Crystal, Symmetry, Case, Functional, Result
pyrochlore Cd2Sb2O7, -, -, r²SCAN, elastic constant C11 297 GPa; elastic constant C12 119 GPa; elastic constant C44 97.4 GPa
Au2AgAl, I4/mmm, -, r²SCAN, reflectivity for light of wavelength 450 nm 63 %; reflectivity for light of wavelength 550 nm 67 %; reflectivity for light of wavelength 633 nm 71 %; reflectivity for light of wavelength 650 nm 72 %
ScMn5Pt6, "Cmmm, No. 65", -, r²SCAN, plasma frequency 3.00 eV; RMS Fermi velocity 4.60 ×10⁵ m/s; interconnect figure of merit ρλ 26.9 ×10⁻¹⁶ Ω m²; smallest principal plasma frequency 2.03 eV; highest plasma frequency ωp in any direction 4.00 eV; ρλ product along the best axis 14.3 ×10⁻¹⁶ Ω m²
Li6OF4, Cmcm, -, r²SCAN, average electron effective mass 1.10 m_e
Hf2ZnP, "P2_1/m, No. 11", -, r²SCAN, shortest Zn–P distance 2.43 Å; shortest Hf–P distance 2.64 Å
CaPt2Si2, "I4/mmm, No. 139", -, r²SCAN, hyperbolic window width 0.00 eV; absorptive part ε2 of the interband dielectric function averaged from 800 to 2500 nm 34
Y3Co2Ga9, "Immm, No. 71", -, r²SCAN, elastic constant C44 82.5 GPa; elastic constant C55 80.6 GPa; elastic constant C66 73.0 GPa
CsRb2Ag3Sb2, "R-3m, No. 166", -, r2SCAN+rVV10 shifted to the HSE06 gap, theoretical absorption edge offset above Eg 0.19 eV; direct absorption edge (α = 10 μm⁻¹) 2.26 eV; direct absorption coefficient at 589 nm 5.5 per μm; limiting efficiency of a 0.5-micrometre-thick solar cell based on the direct absorption spectrum 22.3 %
Tl2ZrBr4Cl2, "C2/m, No. 12", -, r2SCAN+rVV10, m*_DOS (electrons) 2.0 m_e; effective density of states for electrons at T = 300 K 7.1e+19 cm^-3; energy of the next conduction band above the lowest one 0.17 eV; valence-band hole effective mass 1.2 m_e; DOS effective mass m*_DOS (holes) 2.1 m_e; VB effective density of states at 300 K 7.5e+19 cm^-3
MgSbS2Br, "C2/m, No. 12", 121Sb Mössbauer effect, r2SCAN+rVV10, δ(Sb) relative to InSb -6.40 mm/s; signed quadrupole coupling constant (QCC) of Sb 9.95 mm/s; electric field gradient Vzz at Sb -22.7 ×10²¹ V/m²; electric field gradient asymmetry η at the antimony nucleus 0.08
Mg2ZnMnO4, "I-42m, No. 121", -, r2SCAN+U, maximum local spin magnetic moment μ_spin within a sphere 4.03 μ_B
AuCu3-type PuPd3, -, -, r²SCAN, mean Bader basin volume V_Bader of Pu 17.9 Å^3; mean Bader basin volume V_Bader of Pd 17.6 Å^3